Computed values

Cu in Fm-3m, O-O pair (interstitial O), 108-site supercell, 2.54 Å apart, sharing 2 host neighbours, each O beside 6 Cu by RPBE on rescaled r²SCAN geometries (remark: not checked against measurements) -> pair binding energy (positive when binding is favorable) 0.274 eV
beta-Si3N4 in P63/m, Y on Si's site, charge 0, spin 1/2, about Cs symmetry, nucleus: Y with 5 N at 2.08 to 2.84 Å, part of the defect, 2.17 Å from the atom with the most spin by r²SCAN on HSE06 geometries (remark: the isotropic part lacks core polarization) -> A_iso(⁸⁹Y) 6.32 MHz, A_dip(⁸⁹Y) (A∥ = A_iso + 2A_dip) -2.23 MHz
amorphous HfO₂ with 6.7×10¹⁴ OH/cm², reaction [C5H7O2]* + Hf(NEtMe)4 → NEtMe* + [C5H7O2]Hf(NEtMe)3* (Hf(NEtMe)4 = tetrakis(ethylmethylamido)hafnium) at a full inhibitor layer of acetylacetone (enol) (bound by Hacac + OH* → C5H7O2* + H2O; 3.3 per nm²), less one molecule per cell,, 1.19 nm² cell, gas at 10 Pa by transition-state theory on ωB97M-V//r²SCAN+rVV10 (remark: not checked against measurements; crowded by its periodic images; from a constrained structure, not a true saddle; one patch of a glass that a learned potential made; with estimated vibrations) -> log k (base 10, k in s⁻¹) for the surface reaction from the adsorbed state at 250 °C -14.5
dissociative attachment of a free electron to WF₂Cl₄ (gas phase, products WF₂Cl₃⁻ and Cl) by ωB97M-V//ωB97X-D3(BJ) (remark: not checked against measurements; far from the other functionals) -> 0 K thermochemical threshold energy -1.01 eV